First-principles data

single MoSe2 sheet placed on a single polar sheet of CuBiP2Se6, 2×2 on 1×1 cells, the polar layer strained to fit, the polar layer's dipole away from MoSe2, which lies on its side without the Cu by r²SCAN+rVV10 (remark: not checked against measurements) => interlayer binding energy 16.17 meV/Å², vdW gap d_vdW (atomic plane to atomic plane) 3.430 Å, electrostatic potential offset of the upper vacuum from the lower vacuum -0.314 V, electron transfer to MoSe2 from the polar layer 1.13 ×10¹² cm⁻²
ordered Hf0.5Zr0.5O2 (P-1), N dopant on an O site, an ordered alloy, on the 2i site with 1 Hf + 2 Zr + 1 O neighbours at a mean 2.20 Å, with the pure elements as reservoirs by rev-vdW-DF2 with HSE06 band edges (remark: not checked against measurements) => defect formation energy E^f for a mid-gap Fermi level 4.73 eV, favoured charge state with the Fermi energy at the middle of the band gap -1 e